{"compound": "Sr₂AsPF₂", "space_group": "Pm", "method": "PET-MAD-S 1.6 (machine-learned potential)", "energy of mixing from SrAsF and SrPF in the Cmcm structure [meV/atom]": 12.44}